r2SCAN molecular dynamics run on a-HfO₂, initially bare, after adding HF at 10.0 nm⁻², recoil ejection of HF from the surface, HF recoiling as a unit along the outward normal, bound to the surface by 1 F–Hf bond, its F initially 1.84 Å below the uppermost atom, 1.19 nm² supercell at 0 K (remark: not checked against measurements; a learned potential made the glass) finished: outward kinetic energy left to the HF once it has escaped (estimated after a recoil of 2.617 eV) = 1.15 eV